rev-vdW-DF2 gives atomic H adsorbed on Al/Ru-terminated RuAl(110) (remark: this method missed its lab check) a formation energy (against H2(g)) of -0.65 eV.

r²SCAN+rVV10 gives SiMe3(NHSiMe3) adsorbed on α-cristobalite SiO2(101) with 4.9 F per nm² (coverage 0.61 per nm², intact) a shortest nonbonded distance from adsorbate H to surface F of 2.39 Å.